Calculated properties

## Al<sub>2</sub>O<sub>3</sub> on (110)-oriented In<sub>0.5</sub>Ga<sub>0.5</sub>As, added F atom (bonded to 1 As at 1.89 Å and 1 Ga at 1.97 Å with an angle of 145°; 1.0 Å into the In0.5Ga0.5As from the interface) at an As dangling bond (backed by two Ga and one In) with added F (charge 0; 0.9 Å into the In0.5Ga0.5As from the interface) in a stack
HSE06 ΔSCF results
remark: atoms' shifts narrowly missed their lab check; one small model of the interface; the alloy is an ordered stand-in
core-level F 1s binding energy (from the valence band maximum of In0.5Ga0.5As, calibrated to one measured line): 685.31 eV

## bare tetragonal SrTiO3(001), SrO-ended, ordered monolayer of the amine C18H39N (R-NH2 → RNH2*, R = octadecyl), 4.95 molecules per nm², 3 per cell
rev-vdW-DF2 results
remark: this kind of calculation missed its lab check; such changes were mostly too negative
change in work function on coating (the step in the vacuum level, with no band bending): -0.53 eV

## IGZO (P2/m), Ga vacancy defect neighboring Ga-site Si (v<sub>Ga</sub>–Si<sub>Ga</sub>), with its cations ordered, net spin 1 μB at charge +1 and 0 μB at charge 0
r2SCAN results
remark: one charge is never the lowest (negative U); the spin is unsure; such barriers missed their lab check, and real ones can be far lower
classical capture barrier from the configuration-coordinate curves (electron capture at charge +1): 0.00 eV
Marcus capture barrier (electron capture at charge +1): 0.01 eV
classical capture barrier from the configuration-coordinate curves (hole capture at charge 0): 0.02 eV
Marcus capture barrier (hole capture at charge 0): 0.05 eV

## interstitial O near the interface of amorphous Al2O3 on amorphous InGaZn4O7, 4.4 Å into the amorphous Al2O3 from interface 1, bonded to 3 Al at charge +2, bonded to 4 Al at charge -2
HSE06 results
remark: one site in one model
net spin moment (charge state -1): 1 μB
length of the O atom's shortest bond, to Al (charge state -1): 1.873 Å
intrinsic atomic orbital (IAO) charge of the O atom (charge state -1): -0.62 e
largest Hirshfeld spin of one atom, on O (charge state -1): 0.54 μB

## gaseous Al(iPr)2, name: diisopropylaluminium
G0W0@ωB97X-D3(BJ)//ωB97X-D3(BJ) results
remark: not checked against measurements
binding energy of occupied level 13 (counted from the highest, with levels of like energy grouped): 22.1 eV
binding energy of occupied level 14 (counted from the highest, with levels of like energy grouped): 24.4 eV

## AlN(0001) with 3/4 ML of F (1 ML = one per top-layer Al atom), surface Al atom (bonded to 3 N and F; 1.8 Å below the adsorbate-free surface's top heavy atom) beside intact adsorbed BCl3, coverage 1.00 per nm²
PBEsol ΔSCF on r2SCAN+rVV10 geometries results
remark: its lab check passed, but had no case like this; the slab has an unscreened polarization field; the slab's own field lowers the top's lines by roughly 0.55 eV against the substrate's; its calibration, in a metal, may not carry over; a bond of the surface opens
core-level Al 2p3/2 binding energy (from the vacuum level of the adsorbate-free surface, calibrated to one measured line): 80.74 eV

## a-GaZnO (Ga:Zn = 5:1), O atom (bonded to 3 Ga; 2.66 Å from the defect) at an O vacancy holding two H (charge 0; as two H on metals; the missing O was bonded to 2 Ga and 1 Zn; nearest metals Ga at 1.7 Å, Ga at 1.9 Å, Zn at 2.0 Å, Ga at 3.0 Å and Ga at 3.2 Å)
r2SCAN results
remark: such values missed their lab check; a learned potential made the glass
quadrupole coupling C_Q of ¹⁷O: 5.93 MHz
field-gradient asymmetry η: 0.33

## HfZrO4 (Pc), C on O's site, on the O site with 1 Hf + 2 Zr neighbours at a mean 2.11 Å, net spin 0 μB at charge 0 and 1 μB at charge -1, in a metastable form at charge -1
HSE06 results
remark: one charge is never the lowest (negative U); a lower electronic state was found; such values missed their lab check
relaxation energy (charge 0, from the geometry of charge -1): 1.51 eV

## perovskite SrZrO<sub>3</sub> with 1 La and 1 Na both substituting for Sr per 8 formula units, lowest arrangement found, stress-free, space group Pm, pseudocubic axes a ≤ b ≤ c, single domain at 0 K and fixed strain
LDA results
remark: the same calculation in r2SCAN+rVV10 missed its lab check; the cell is polar, so this may be a frozen ferroelectric's response
lowest principal static permittivity: 29.9
middle principal static permittivity: 32.9
highest principal static permittivity: 36.9

## bare ZrO<sub>2</sub>(001) (monoclinic, rearranged, 2.8 O replaced per nm², 2 Br added per O removed), 1.07 nm² cell
HSE06//r2SCAN+rVV10 results
remark: a rebuilt layer, which a real surface needn't reach
shift of the vacuum level from the unmodified surface (against the potential deep in the slab): 0.24 eV

## Co(0001) with no preadsorbed species, band of the C-C stretch of CH bonded to two C (mixed with the bend of CH bonded to two C and Co; the 4th highest in wavenumber of 4 such; one mode per cell) at the reacting site after the step aniline → NHPh* + H* (aniline dissociates at a bond to H), 0.8 nm² cell
rev-vdW-DF2 results
remark: such values missed their lab check in r2SCAN+rVV10; the product may have lower forms
harmonic wavenumber: 914 cm-1

## bare anatase TiO2(101), N atom (bonded to 3 H, and to Ti of the surface) of intact adsorbed NH3, coverage 0.86 per nm²
HSE06 ΔSCF on r2SCAN+rVV10 geometries results
remark: not checked against measurements
core-level N 1s binding-energy shift (relative to N bonded to 3 H in gaseous NH3): 0.44 eV

## ferroelectric orthorhombic hafnium oxide, Hf-site Sc neighboring O-site N (Sc<sub>Hf</sub>–N<sub>O</sub>), in its lowest form at each charge
HSE06 results
remark: the supercell may bias an open shell's anisotropy; not checked against measurements
slope of the formation energy with tensile biaxial strain in the (001) plane (charge +1, Fermi level at the valence band top): -28 meV/%
slope of the formation energy with tensile strain under uniaxial stress along [100] (charge +1, Fermi level at the valence band top): 24 meV/%

## the aqueous cleavage of the Ge-Ge bond of Ge(OGeH3)2(GeH3)-GeH3 (a cluster model of germanium under its native oxide) by OH⁻, 3 further explicit waters, etchant at 1 mol/L, associative path
r2SCAN-D4/SMD//B3LYP-D4 results
remark: this method missed its lab check; ωB97M-V's barriers for Ge and SiGe are far above those from measured etch rates
Gibbs energy barrier at 25 °C (largest rise from the reactants or any minimum reached first): 57.4 kJ/mol
log10 of the Eyring rate per bond in s⁻¹ (25 °C, 1 mol/L of etchant): 2.7

## dissociative ionization of gaseous Cr(C<sub>2</sub>H<sub>4</sub>)(CO)<sub>5</sub> to Cr(CO)<sub>5</sub>⁺ + C<sub>2</sub>H<sub>4</sub> + 2e⁻ by electron impact
ωB97M-V//ωB97X-D3(BJ) results
remark: not checked against measurements; far from the other functionals; the double hybrid and the other functionals disagree; a ground state's spin is unsure
thermochemical threshold energy at 0 K: 8.56 eV

## amorphous Ga-Zn oxide (Ga:Zn = 1:1), O atom (neighbours Ga at 1.85 Å (which has 4 O), Ga at 1.94 Å (4 O), Ga at 2.00 Å (5 O), Zn at 2.13 Å (4 O); 3.28 Å from the defect) at an O vacancy (charge +2; the missing O was bonded to 2 Ga and 1 Zn; nearest metals Ga at 2.7 Å, Ga at 3.2 Å, Ga at 3.3 Å, Zn at 3.4 Å and Ga at 3.5 Å), 1 eV broadening, energy scale calibrated to ZnO's measured peak
r2SCAN with half a core hole results
remark: such values missed their lab check; a learned potential made the glass; includes a lasting rearrangement of the glass
onset of the O K-edge absorption (where the cross-section reaches 0.25 Mb): 533.30 eV
centroid of the O K-edge absorption (over 528 to 548 eV): 539.37 eV
peak energy of the O K-edge absorption (1st of 4 peaks): 535.4 eV
peak energy of the O K-edge absorption (2nd of 4 peaks): 537.3 eV
peak energy of the O K-edge absorption (3rd of 4 peaks): 539.6 eV
peak energy of the O K-edge absorption (4th of 4 peaks): 541.4 eV